Crystal	Symmetry	Functional	Result
CsInTe2	I4/mcm	r²SCAN+rVV10	shear modulus 12 GPa; Young's modulus 29 GPa
La2PdSiO6	I4mm	r2SCAN	density 6.90 g/cm³; energy above competing phases 303 meV/atom; cohesive energy 6.07 eV/atom
ZnAuF3	Pca21	r2SCAN	net magnetic moment 0.00 μB per atom
(BF3)(PF3)	Pna21	r²SCAN+rVV10	net magnetic moment 0.00 μB per atom